Formula & Case & Functional & Remark & Result \\
\hline
bare W(110) surface & reaction NH2* → NH* + H* (ligand's decomposition on a metal; following NH3 → NH2* + H), 1.13 nm² simulation cell & rev-vdW-DF2//r2SCAN+rVV10 & not checked against measurements & barrier height 0.59 eV; backward reaction barrier 1.50 eV \\
otherwise H-terminated 4H-SiC(0001) with bilayer steps & reaction H(g) + NH2* → NH* + H2(g) (abstraction by a radical) at a surface C atom at a step's edge, with an H-terminated C neighbour, 2.62 nm² supercell & rev-vdW-DF2//r2SCAN+rVV10 & r2SCAN+rVV10 missed its lab check on barriers & energy barrier measured from the adsorbed state 0.02 eV; transition-state energy relative to the separated reactants -0.16 eV; activation energy of the reverse reaction starting from the adsorbed products 0.65 eV; overall energy barrier including desorption (largest rise from any state to a later one) 0.07 eV \\
monoclinic HfO$_2$($\bar{1}$11) hydroxylated to 2.3 terminal OH/nm² and 2.3 bridging OH/nm² & reaction O-H* + GaMe3 → O-GaMe2* + CH4 (first ligand exchange), computational cell spanning 1.31 nm^2 & HSE06-D3(BJ)//r2SCAN+rVV10 & r2SCAN+rVV10 missed its lab check on barriers; other bonds change too & reaction barrier with respect to the adsorbed initial state 0.74 eV; transition-state energy relative to the separated reactants -0.60 eV; E$_a$,rev (from adsorbed products) 0.92 eV; overall energy barrier including desorption (largest rise from any state to a subsequent one) 0.74 eV \\
amorphous-state AlOF & ligand transfer F* + HBr → Br* + HF, which hands Br to a top Al atom (originally bonded to 4 F and 2 O), in-plane supercell area: 1.39 nm2 & HSE06-D3(BJ)//r2SCAN+rVV10 & r2SCAN+rVV10 missed its lab check on barriers; a higher saddle may lie on the way; one site of one small amorphous model; the barrier may be largely the molecule's release from another site; the starting site has a lower form & energy barrier from the adsorbed state 0.79 eV; transition-state energy relative to the separated reactants 0.18 eV; E$_a$,rev (from the adsorbed products) 0.06 eV; overall barrier including desorption (largest rise from any state to a later one) 0.79 eV \\
non-crystalline SiO$_2$ bearing 4.1 fluorine atoms per nm² & etch step (*O)2SiF2 + HF(g) + H2O(g) → (*O)SiF3 + *OH + H2O(g) (HF breaking the Si-O back bond, with H2O as the proton's relay; once the site has reacted with 1 HF), at the silicon atom that originally has 1.56 and 1.57 Å Si-F bonds and 1.60 and 1.60 Å Si-O bonds, losing the 1.60 Å bond, 1.45 nm² per cell & HSE06-D3(BJ)//r2SCAN+rVV10 with a ωB97M-V cluster correction & r2SCAN+rVV10 missed its lab check on barriers; a barrierless path may exist; a higher saddle may lie on the way; one patch of a glass that a learned potential made; one site of one small amorphous model; the saddle covers only a later part of the step; the surface is metastable, as it has a lower form & activation energy E$_a$ with respect to the adsorbed reactant state 0.21 eV; transition-state energy relative to the separated reactants -0.67 eV; overall energy barrier (largest increase from any state to a subsequent one, including desorption) 0.50 eV \\
clean Si$_{0.5}$Ge$_{0.5}$(001)-(2×1) surface, pseudomorphically strained to Si (−2.0% strain) & reaction P (adatom) + Si (top layer) → P (top layer) + Si (adatom) (an adatom's exchange into the top layer), 2.36 nm² simulation cell & HSE06-D3(BJ)//r2SCAN+rVV10 & not checked against measurements; one random arrangement of the alloy & kinetic barrier, largest minimum-to-TS energy rise 1.15 eV; activation energy of the reverse step, largest rise from a minimum to a saddle 0.88 eV \\
HfF4(100) with one added HfF4 unit & ligand transfer F* + Sn(acac)2 → acac* + SnF(acac), which hands acac to the added Hf atom (originally bonded to 6 F), 1.52 nm² cell & ωB97M-V//r2SCAN+rVV10 & r2SCAN+rVV10 missed its lab check on barriers; a lower path may exist & energy barrier from the adsorbed state 0.11 eV; transition-state energy relative to the separated reactants -1.65 eV; E$_a$,rev (from the adsorbed products) 0.95 eV \\
adsorbate-free anatase TiO$_2$(101) & reaction SiCl3* → SiCl2* + Cl* (further dissociation; following Si2Cl6 → SiCl3* + SiCl3*; the grafted Si is bonded to one O of the surface; SiCl3 = trichlorosilyl), 1.16 nm² simulation cell & rev-vdW-DF2//r2SCAN+rVV10 & not checked against measurements; other bonds change too & ΔE‡ (from the start of the path) 1.53 eV; backward reaction barrier 1.44 eV \\
pristine β-Si$_3$N$_4$(10$\bar{1}$0) & etch step COF2(g) → COF (on 1 N) + F (on 1 Si) (COF2 breaking its C-F bond), lateral cell size: 1.32 nm² & RPBE//r2SCAN+rVV10 & not checked against measurements; a higher saddle may lie on the way; a lower path may exist & activation energy E$_a$ with respect to the adsorbed reactant state 0.70 eV; transition-state energy relative to the separated reactants 0.36 eV; ΔE‡_rev 1.62 eV \\
Y$_2$O$_3$ with an amorphous structure & reaction Y-O + NH3 → Y-NH2 + H-O of one molecule with one Y-O bond, bond with the minimum transition-state energy among those sampled & r2SCAN+rVV10 & barely checked against measurements; a learned potential made the glass; probably about 0.2 eV too low, to judge by coupled cluster on molecules; the search is unsure in glasses with a metal; the attacked bond doesn't fully break & ΔE‡ relative to the molecule's lowest minimum beside the bond 0.10 eV \\
bare In$_{0.5}$Ga$_{0.5}$As(110) slab & etch step *AsH + HBr(g) → Br (on 1 In) + *AsH-H (HBr splitting its H-Br bond; once the site has reacted with 1 HBr), lateral cell size: 1.46 nm² & HSE06-D3(BJ)//r2SCAN+rVV10 & not checked against measurements; a barrierless path may exist; a lower path may exist; the alloy is an ordered stand-in & activation energy E$_a$ with respect to the adsorbed reactant state 0.89 eV; transition-state energy relative to the separated reactants 0.13 eV; ΔE‡_rev 0.75 eV \\
β-ZrF$_4$(100) carrying one extra ZrF$_4$ formula unit & ligand transfer F* + CCl4 → Cl* + CFCl3, which hands Cl to the added Zr atom (originally bonded to 6 F), in-plane supercell area: 1.54 nm2 & HSE06-D3(BJ)//r2SCAN+rVV10 & r2SCAN+rVV10 missed its lab check on barriers; the saddle may be that of another motion & energy barrier from the adsorbed state 0.65 eV; transition-state energy relative to the separated reactants 0.26 eV; E$_a$,rev (from the adsorbed products) 0.47 eV; overall barrier including desorption (largest rise from any state to a later one) 0.65 eV \\
bare GaAs(110) & reaction PH3(g) → PH2* + H* (dissociative adsorption; PH2 goes to the Al atom and H to the As atom) at two bonded surface atoms (bare Al and bare As), 1.35 nm² simulation cell & ωB97M-V//r2SCAN+rVV10 & r2SCAN+rVV10 missed its lab check on barriers & energy barrier measured from the adsorbed state 1.67 eV; transition-state energy relative to the separated reactants 0.71 eV; backward reaction barrier 1.44 eV \\
F-terminated α-Al$_2$O$_3$(0001) (15.3 F/nm²) & ligand transfer F* + TiCl4 → Cl* + TiFCl3, which hands Cl to a top Al atom (originally bonded to 3 O and 3 F; already with 2 Cl in place of as many F), in-plane supercell area: 1.37 nm2 & HSE06-D3(BJ)//r2SCAN+rVV10 & r2SCAN+rVV10 missed its lab check on barriers; a higher saddle may lie on the way; a lower path may exist; a surface atom is also pulled from its site; the saddle may be that of another motion & energy barrier from the adsorbed state 2.12 eV; transition-state energy relative to the separated reactants 1.59 eV; reverse barrier from an intermediate 0.71 eV \\
bare MgO(100) slab & etch step CCl4(g) → CCl3 (on 2 Mg) + Cl (on 2 Mg), where the CCl3 is held only through its Cl, with no bond from its C to the surface (CCl4 breaking its C-Cl bond), lateral cell size: 1.41 nm² & rev-vdW-DF2//r2SCAN+rVV10 & not checked against measurements; the saddle may be that of another motion & activation energy E$_a$ with respect to the adsorbed reactant state 1.59 eV; transition-state energy relative to the separated reactants 1.15 eV; ΔE‡_overall (maximum of E$_j$ − E$_i$ with state j after state i) 1.59 eV \\
otherwise clean Ge(001)-2×1 & reaction F* + H* → HF(g) (recombinative desorption) at facing atoms of two dimer rows (Ge-F and Sn-H), 2.56 nm² cell & HSE06-D3(BJ)//r2SCAN+rVV10 & r2SCAN+rVV10 missed its lab check on barriers & barrier height 1.51 eV; activation energy of the reverse reaction starting from the adsorbed products 1.07 eV \\